Computed values

rev-vdW-DF2 run on the reaction CH3CH2OH* → CH2CH2OH* + H* on Mo(110) precovered with 2.3 (EtCp) per nm², 1.75 nm² cell (remark: this method missed its lab check on clean surfaces' barriers) finished: activation barrier relative to the adsorbed reactant = 0.81 eV, transition-state energy relative to the separately adsorbed products = 1.00 eV, ETS relative to the gas-phase reactant = 0.34 eV
optB88-vdW//rev-vdW-DF2 run on reaction Hf(N(CH3)2)4(NH)* → Hf(N(CH3)2)3(NH)* + N(CH3)2* on Hf/N-terminated HfN(100) (remark: the same calculation in rev-vdW-DF2 missed its lab check) finished: activation barrier relative to the adsorbed reactant = 0.61 eV
r²SCAN+rVV10//rev-vdW-DF2 run on the reaction SiCl4* → SiCl3* + Cl* on Ni/Si-terminated NiSi(111) precovered with 2.6 PF3 per nm², 1.16 nm² cell (remark: the same calculation in rev-vdW-DF2 missed its lab check on clean surfaces' barriers) finished: activation barrier relative to the adsorbed reactant = 0.75 eV, ETS relative to the gas-phase reactant = 0.32 eV, difference in gas-referenced transition-state energy between the covered and clean surfaces (covered − clean) = 0.15 eV
rev-vdW-DF2 run on reaction Ti(CH3)2Cp2* → Ti(cyclo[CCHCHCHCH])(CH3)2(Cp)* + H* on N/Ti-terminated TiN(100) (remark: this method missed its lab check) finished: activation barrier relative to the adsorbed reactant = 1.10 eV, ETS relative to the gas-phase reactant = 0.23 eV
optB88-vdW//rev-vdW-DF2 run on cleavage of chlorine from surface-bound AlClF, with AlF and Cl both staying adsorbed, on Ni2Al3(10-11) terminated by aluminum (remark: the same calculation in rev-vdW-DF2 missed its lab check) finished: activation barrier relative to the adsorbed reactant = 0.27 eV
RPBE//rev-vdW-DF2 run on reaction Ru(C6H6)(chd)* → Ru(chd)* + C6H6* on Al-terminated RuAl(100) precovered with 1.9 CH3CH(CH2)CH3 per nm², 1.61 nm² cell, chd: 1,3-cyclohexadiene (remark: only an estimate, as no saddle converged; the reactant is unbound in this method, so this means little) finished: activation barrier relative to the adsorbed reactant = 1.63 eV
rev-vdW-DF2 run on reaction Ni(CH2CHCH2)(Cp)* → Ni(Cp)* + CH2CHCH2* on Si-terminated NiSi2(111) precovered with 2.6 N(CH3)2 per nm², 1.15 nm² cell (remark: this method missed its lab check on clean surfaces' barriers) finished: activation barrier relative to the adsorbed reactant = 0.34 eV, ETS relative to the gas-phase reactant = -0.93 eV, difference in gas-referenced transition-state energy between the covered and clean surfaces (covered − clean) = 0.48 eV
r²SCAN+rVV10//rev-vdW-DF2 run on SiH2Cl2(ads) → SiHCl2(ads) + H(ads) on WSi2(112) (tetragonal, Si termination, Cl precoverage 8.0 nm⁻²), 1.24 nm² cell (remark: the same calculation in rev-vdW-DF2 missed its lab check on clean surfaces' barriers; the surface itself rearranges; the layer rearranges into a lower form than its reference; the layer has a lower arrangement that the search missed; counts from the reactant's rearranged layer; the top may be too high, as its layer is in a higher form than the reactant's; may include a further rebuilding of the surface) finished: activation barrier relative to the adsorbed reactant = 2.34 eV
RPBE//rev-vdW-DF2 run on H2O* → OH* + H* on Rh(111) with 1.3 hfac ligands per nm² preadsorbed, 1.57 nm² cell, hfac: hexafluoroacetylacetonate finished: activation barrier relative to the adsorbed reactant = 1.43 eV, transition-state energy relative to the separately adsorbed products = 0.87 eV
rev-vdW-DF2 run on bond-breaking step H2O2* → OOH* + hydrogen adatom on iridium (111) with a preadsorbed CO density of 7.8 nm⁻², 1.03 nm² cell (remark: this method missed its lab check on clean surfaces' barriers; the layer rearranges into a higher form than its reference, and a lower one may exist) finished: activation barrier relative to the adsorbed reactant = 0.56 eV
optB88-vdW//rev-vdW-DF2 run on reaction Ru(EtCp)(dmpd)* → Ru(cyclo[C(CH2CH3)CCHCHCH])(dmpd)* + H* on Ru(10-15) precovered with 5.9 O per nm², 1.69 nm² cell, dmpd: 2,4-dimethylpentadienyl (remark: the same calculation in rev-vdW-DF2 missed its lab check on clean surfaces' barriers; the layer rearranges into a higher form than its reference, and a lower one may exist; the search may have missed a lower arrangement of the layer) finished: activation barrier relative to the adsorbed reactant = 1.06 eV, ETS relative to the gas-phase reactant = -2.30 eV
RPBE//rev-vdW-DF2 run on *Al(CH3)3Cl → *Al(CH3)2Cl + *CH3 on the Al-terminated (100) facet of NiAl (remark: a bond is so stretched that an adsorbate may be little more than its pieces) finished: activation barrier relative to the adsorbed reactant = 0.15 eV